rocksalt scandium mononitride in Fm3̄m, no. 225, ε_biax = +2.25% in the (001) plane
functional: DFT (PBEsol)
lowest optical phonon at the zone centre (negative if imaginary): 226.3 cm⁻¹

C11b TaNi₂
functional: PET-OMAD-S (machine-learned potential)
lowest optical phonon at the zone centre (negative if imaginary): 169.3 cm⁻¹